{"formula": "Si", "sg": "Fd-3m", "case": "interstitial Ta at the Frank partial of interstitial type, Burgers vector 1/3⟨111⟩, line along ⟨110⟩, fault plane (111), core structure: 5/7 ring, with every atom fourfold, one defect per 15.4 Å of line", "xc": "DFT (r2SCAN)", "remark": "this method missed its lab check", "binding energy to the dislocation in charge state 0 (positive = attractive) [eV]": 1.46, "binding energy to the dislocation in charge state +1 (positive = attractive) [eV]": 1.44}